{"compound": "orthorhombic BeSiN2", "space_group": "Pna21", "system": "(120) surface", "method": "r2SCAN", "specific surface energy [J m⁻²]": 2.5}
{"compound": "(10-11)-oriented rhombohedral La12RuIr6 surface", "space_group": "R-3", "method": "r2SCAN", "specific surface energy [J m⁻²]": 0.9}
{"compound": "(13-2)-oriented monoclinic SnSi9 surface", "space_group": "C2/m", "method": "r2SCAN", "specific surface energy [J m⁻²]": 1.3}
{"compound": "(001)-oriented monoclinic KTeO3F surface", "space_group": "P2_1/c", "method": "r2SCAN+rVV10", "specific surface energy [J m⁻²]": 0.2}
{"compound": "(001)-oriented orthorhombic VO[BO2F(OH)] surface", "space_group": "P2_12_12_1", "method": "r2SCAN+U+rVV10", "specific surface energy [J m⁻²]": 0.4}
{"compound": "(11-1)-oriented monoclinic SrLaMgSbO6 surface", "space_group": "Pc", "method": "r2SCAN", "specific surface energy [J m⁻²]": 1.5}
{"compound": "(401)-oriented B-holmium oxide surface", "method": "r2SCAN", "specific surface energy [J m⁻²]": 1.1}
{"compound": "(013)-oriented monoclinic Hg3Zn7Si10As20 surface", "space_group": "C2", "method": "r2SCAN", "remark": "may be polar", "specific surface energy [J m⁻²]": 0.7}